crystal  space group  system  functional  result
zinc-blende MgSe  F-43m  +3.6% shear strain between [001] and [110]  WC  ΔE vs. the undeformed cell 2.330 meV/atom; shearing stress 0.791 GPa
MgCu2Sn2  C2/m  -  PBEsol  ⟨d⟩ from the Mg site to its 16 NNs 3.340 Å
AlB4N5  No. 119  at 5 GPa  HSE06  calculated minimum direct band gap 5.109 eV
Ga5P3As2  Imm2  -  optB88-vdW  formation enthalpy -0.4 eV atom⁻¹